Computed values

[r2SCAN+rVV10] thiophene adsorbed on bare Si(100), with buckled dimers (p(2×2)), molecular adsorption, coverage 0.85 nm⁻²: change in vacuum level on adsorption = -0.44 eV